DFT results

The reaction SiH2(g) + H* → SiH3* (insertion in a surface bond) at a surface Si atom on 2×1 reconstructed (001) surface of 3C-SiC covered with H (periodic surface cell, 1.52 nm²) was studied in r2SCAN+rVV10, where its r(Si-Si), bond formed, in the product geometry equals 2.35 Å and its new Si-H bond length in the product equals 1.49 Å.